Sc4NbN5 (#87) by r2SCAN => modulus of elasticity in shear 179 GPa, modulus of elasticity in tension 430 GPa
NaSiB6 (#74) by r²SCAN+rVV10 => modulus of elasticity in shear 153 GPa, modulus of elasticity in tension 346 GPa
TlInF6 (#1) by r2SCAN => modulus of elasticity in shear 29 GPa, modulus of elasticity in tension 71 GPa
MgGeN2 (#29) by r2SCAN => modulus of elasticity in shear 90 GPa, modulus of elasticity in tension 229 GPa
B2O3 (#9) by r2SCAN => modulus of elasticity in shear 164 GPa, modulus of elasticity in tension 381 GPa [lab value: B2O3 (amorphous): Young's modulus = 17 GPa; B2O3 (amorphous, glass): shear modulus = 6.7 GPa (ultrasonic)]
Ca2(O2)F2 (#11) by r²SCAN+rVV10 => modulus of elasticity in shear 48 GPa, modulus of elasticity in tension 125 GPa
Y3Sb2Te (#71) by r²SCAN+rVV10 => modulus of elasticity in shear 41 GPa, modulus of elasticity in tension 102 GPa
PtSi2 (Pnnm) by r2SCAN => modulus of elasticity in shear 79 GPa, modulus of elasticity in tension 203 GPa
Ga2CN (#115) by r2SCAN => modulus of elasticity in shear 85 GPa, modulus of elasticity in tension 217 GPa
CdTiSnSe4Br2 (P3m1) by r²SCAN+rVV10 => modulus of elasticity in shear 17 GPa, modulus of elasticity in tension 43 GPa
TlPbIn6O12 (#148) by r2SCAN => modulus of elasticity in shear 51 GPa, modulus of elasticity in tension 138 GPa
Cs2Ag2Cu2TaVTe8 (#4) by r²SCAN+rVV10 => modulus of elasticity in shear 10 GPa, modulus of elasticity in tension 25 GPa
SiTeS (#24) by r²SCAN+rVV10 => modulus of elasticity in shear 18 GPa, modulus of elasticity in tension 44 GPa
Sc3ZrTiN5 (R3m) by r2SCAN => modulus of elasticity in shear 178 GPa, modulus of elasticity in tension 427 GPa
GaAlN2 (I-42d) by r2SCAN => modulus of elasticity in shear 122 GPa, modulus of elasticity in tension 304 GPa
Ca6La6ScGa6Al6Hf6SbO48 (#1) by r2SCAN => modulus of elasticity in shear 70 GPa, modulus of elasticity in tension 180 GPa
Mn2Ge (P63/mmc) by r2SCAN => modulus of elasticity in shear 45 GPa, modulus of elasticity in tension 115 GPa
NiS (#225) by r2SCAN => modulus of elasticity in shear 71 GPa, modulus of elasticity in tension 175 GPa
Y2W3O12 (#14) by r2SCAN => modulus of elasticity in shear 33 GPa, modulus of elasticity in tension 85 GPa
Sm2LuSi6N11 (#100) by r2SCAN => modulus of elasticity in shear 102 GPa, modulus of elasticity in tension 250 GPa
Ni3MnO7 (#2) by r2SCAN => modulus of elasticity in shear 99 GPa, modulus of elasticity in tension 256 GPa
garnet-type Ca3In2Si3O12 by r2SCAN => modulus of elasticity in shear 71 GPa, modulus of elasticity in tension 183 GPa
ZnSn2Br6 (#8) by r2SCAN => modulus of elasticity in shear 4 GPa, modulus of elasticity in tension 11 GPa
Se2S (#12) by r²SCAN+rVV10 => modulus of elasticity in shear 14 GPa, modulus of elasticity in tension 36 GPa
Cu2ZnTi2Ta2O12 (#48) by r²SCAN+U => modulus of elasticity in shear 114 GPa, modulus of elasticity in tension 294 GPa
LuHfAu4 (P4/mmm) by r2SCAN => modulus of elasticity in shear 57 GPa, modulus of elasticity in tension 152 GPa
CsKSb (#62) by r²SCAN+rVV10 => modulus of elasticity in shear 8 GPa, modulus of elasticity in tension 20 GPa
Sc3ZnAl7Ge (#47) by r2SCAN => modulus of elasticity in shear 70 GPa, modulus of elasticity in tension 168 GPa
YZr2Co3Sb2Te (#156) by r2SCAN => modulus of elasticity in shear 76 GPa, modulus of elasticity in tension 191 GPa
Hf2Rh5PtB (Cm) by r2SCAN => modulus of elasticity in shear 81 GPa, modulus of elasticity in tension 218 GPa
LiHf2Ge2 (#127) by PBEsol => modulus of elasticity in shear 79 GPa, modulus of elasticity in tension 193 GPa
WReB8 (#187) by r2SCAN => modulus of elasticity in shear 241 GPa, modulus of elasticity in tension 576 GPa